With r²SCAN+D3(BJ), we obtain for C₂GePTi₄ [P6̄m2] an average DOS within approximately ±0.4 eV of the Fermi level of 0.379 states/eV per atom.
Calculations on V2Ir9Zn [P4/mmm] with PBEsol yield an average DOS within approximately ±0.4 eV of the Fermi level of 0.775 states/eV per atom.
Calculations on Ni substituting for Zn (next to 4 Au and 4 Zn) in ZrAuZn2 [F-43m] (1 in 16) with HSE06 yield an average DOS within approximately ±0.4 eV of the Fermi level of 0.234 states/eV per atom.
With HSE06, we obtain for substitutional Ru on the Fe site in L12 Fe₃Ga (substitution level 1/24) an average DOS within approximately ±0.4 eV of the Fermi level of 0.363 states/eV per atom, a spin polarization near EF of -39.58 %, a total spin moment per cell of 61.75 Bohr magnetons and a largest local spin magnetic moment μ_spin of 2.905 Bohr magnetons.
Calculations on LaPo₂Y [P4/mmm] with PBEsol yield an average DOS within approximately ±0.4 eV of the Fermi level of 0.719 states/eV per atom and a highest zone-center phonon frequency of the computed cell of 147.8 1/cm.
Calculations on GaLa₅Se₄ [I4/m] with r2SCAN yield an average DOS within approximately ±0.4 eV of the Fermi level of 0.437 states/eV per atom.
Calculations on a neutral Y interstitial in Bi₂SnY₄ [I4̄2d] (28-atom simulation cell) with PBEsol yield an average DOS within approximately ±0.4 eV of the Fermi level of 0.845 states/eV per atom.
Calculations on Mn₃RhSe₈ [P3̄m1] with rVV10 yield an average DOS within approximately ±0.4 eV of the Fermi level of 0.445 states/eV per atom, a spin polarization near EF of 5.30 %, a G_Hill of 19.21 GPa, a VRH Young's modulus of 50.55 GPa, an elastic stiffness coefficient c11 of 95.83 GPa and an elastic stiffness coefficient c12 of 35.92 GPa.
With PBEsol, we obtain for substitutional W on the Hf site (14-fold site) in Al₂Cu₃Hf₂Ni [P3m1] (substitution level 1/8) an average DOS within approximately ±0.4 eV of the Fermi level of 0.421 states/eV per atom.
Calculations on substitutional As on the S site (site 3 of 6) in Bi₂Ge₃S₆ [Cm] (substitution level 1/18) with r2SCAN yield an average DOS within approximately ±0.4 eV of the Fermi level of 0.153 states/eV per atom.
With HISS, we obtain for Ni2AgIn3 [Cmmm] an average DOS within approximately ±0.4 eV of the Fermi level of 0.290 states/eV per atom.
Calculations on Au₆Ga₂Sr [C2/m] with HSE06 yield an average DOS within approximately ±0.4 eV of the Fermi level of 0.296 states/eV per atom.
Calculations on substitutional Zn on the Ag site in AgCu₃ [P4/mmm] (dopant: Zn, 25%) with HSE06 yield an average DOS within approximately ±0.4 eV of the Fermi level of 0.213 states/eV per atom.
Calculations on substitutional Se on the S site (next to 1 Mg and 3 Ti) in Mg₂S₈ScTi₃ [R3̄m] (substitution level 1/16) with LDA (remark: doubtful: the average over energy may be far from the value at the Fermi level itself, and can even change the other way) yield an average DOS within approximately ±0.4 eV of the Fermi level of 0.684 states/eV per atom.
Calculations on Pd substituting for Ru (site 2 of 2) in Ru2Si [Pnma] (1 in 16) with LDA yield an average DOS within approximately ±0.4 eV of the Fermi level of 0.781 states/eV per atom.
With r²SCAN+SOC, we obtain for a neutral H interstitial in NbWIrO9 [P3] (36-atom cell) an average DOS within approximately ±0.4 eV of the Fermi level of 0.300 states/eV per atom.
With mBEEF, we obtain for a neutral vacancy on the Ti sublattice (site 2 of 3) in AlC₄TaTi₆ [P6̄m2] (48-atom simulation cell) an average DOS within approximately ±0.4 eV of the Fermi level of 0.424 states/eV per atom.
Calculations on neutral Cu on the Ge site (site 1 of 2) in Ba₂CuGe₃ [Fmmm] (24-atom simulation cell) with HSE06 yield an average DOS within approximately ±0.4 eV of the Fermi level of 0.350 states/eV per atom.
With PBEsol, we obtain for substitutional Ag on the Zn site in AuCu₂Zn [Pmm2] (substitution level 1/8) an average DOS within approximately ±0.4 eV of the Fermi level of 0.290 states/eV per atom.
With rev-vdW-DF2, we obtain for substitutional Sr on the Y site (site 3 of 3) in Ag₄MgY₃ [P4/mmm] (substitution level 1/12) an average DOS within approximately ±0.4 eV of the Fermi level of 0.756 states/eV per atom.
Calculations on a neutral vacancy on the Co sublattice (site 1 of 3) in Co₆NiSi₇ [C2/m] (28-atom simulation cell) with r2SCAN yield an average DOS within approximately ±0.4 eV of the Fermi level of 0.396 states/eV per atom, a spin polarization near EF of -36.35 %, a total spin moment per cell of 7.296 Bohr magnetons and a largest local spin magnetic moment μ_spin of 0.959 Bohr magnetons.
Calculations on Sn substituting for In (site 2 of 2) in Mg12PtIn3 [P4/mmm] (1 in 6) with revTPSS yield an average DOS within approximately ±0.4 eV of the Fermi level of 0.408 states/eV per atom.
Calculations on neutral Pt on the Ga site in GaPtV [Cmcm] (24-atom simulation cell) with PBEsol (remark: doubtful) yield an average DOS within approximately ±0.4 eV of the Fermi level of 0.795 states/eV per atom, a total spin moment per cell of 0.000 Bohr magnetons and a largest local spin magnetic moment μ_spin of 1.300 Bohr magnetons.
With r²SCAN+SOC, we obtain for Ag₄BaMg₂ [I4/mmm] an average DOS within approximately ±0.4 eV of the Fermi level of 0.364 states/eV per atom.
With PBEsol, we obtain for substitutional Ir on the Ti site in PtTi₃ [Pm3̄n] (substitution level 1/24) an average DOS within approximately ±0.4 eV of the Fermi level of 1.069 states/eV per atom.
Calculations on AgLa₂Pd₄Sb₃ [P4̄m2] with r2SCAN yield an average DOS within approximately ±0.4 eV of the Fermi level of 0.396 states/eV per atom.
Calculations on substitutional Pt on the Ni site in NiSc₃Zn₂ [C2/m] (substitution level 1/4) with HSE06 yield an average DOS within approximately ±0.4 eV of the Fermi level of 0.508 states/eV per atom.
With r²SCAN+SOC, we obtain for neutral Sc on the Ir site (4-fold site) in B₂Ir₅Sc₂Si [P4/mbm] (40-atom simulation cell) an average DOS within approximately ±0.4 eV of the Fermi level of 0.265 states/eV per atom.
Calculations on In₃Pd₄ [R3̄] with BEEF-vdW yield an average DOS within approximately ±0.4 eV of the Fermi level of 0.371 states/eV per atom.
Calculations on a neutral Rh-on-Sc antisite (14-fold site) in Sc6RhTe2 [P31m] (27-atom cell) with PBEsol yield an average DOS within approximately ±0.4 eV of the Fermi level of 0.944 states/eV per atom.
With N12, we obtain for CoPtTiW [Pmmm] an average DOS within approximately ±0.4 eV of the Fermi level of 0.934 states/eV per atom.
With r²SCAN+rVV10, we obtain for a neutral Ni vacancy (site 1 of 2) in TaNi6Zn [P-6m2] (24-atom cell) (remark: doubtful: the average over energy may be far from the value at the Fermi level itself, and can even change the other way) an average DOS within approximately ±0.4 eV of the Fermi level of 0.746 states/eV per atom.